compound; symmetry; case; method; result
cubic Pb2TiSnO6; Fm-3m; -; PBEsol; average electron effective mass 0.29 mₑ
ZrTi2N3; I4/mmm; +2% biaxial strain in the (001) plane; PBEsol; "cell parameter a 3.140 Å; c lattice constant 12.90 Å; crystallographic density Dx 5.981 g cm⁻³; average nearest-neighbor distance 2.087 Å; min. Zr–1NN distance 2.201 Å; distance from Zr to its farthest first-shell neighbor 2.220 Å"
tetragonal Pb2ScVO6; P4/mmm; -; PET-OMat-S (machine-learned potential); bulk modulus 143 GPa
trigonal PtNi2Si6; P-3m1; -; PW91; density of states within about 0.2 eV of the Fermi energy 0.299 states/eV per atom